First-principles data

When Pb$_2$Sb$_2$O$_4$ICl (space group Amm2) is calculated with r2SCAN (remark: doubtful: two programs disagree under PBEsol), the CBM effective mass is 0.41 m_e.
When a two-dimensional (2D) nanosheet of Pb$_5$S$_2$I$_6$ (space group C2/m) (1 monolayer) is calculated with HSE06, the CBM effective mass is 0.39 m_e.
We ran LDA on In2Ga2S3Se (space group Cm) and found that its CBM effective mass is 0.13 m_e.
We ran LDA on Mg$_2$SeI$_2$ (space group P-3m1) and found that its CBM effective mass is 0.38 m_e.
When V$_2$PbSrBaO$_8$ (space group R3m) is calculated with WC, the CBM effective mass is 0.93 m_e.
When HgAuAgO$_4$ (space group P-1) is calculated with r2SCAN, the CBM effective mass is 1.33 m_e.
We ran PBEsol on Cs3RbTe2Cl8Br4 (space group P-4m2) and found that its CBM effective mass is 0.51 m_e.
When SnBa$_4$S$_5$ (space group I4/m) is calculated with r2SCAN (remark: doubtful), the CBM effective mass is 0.30 m_e.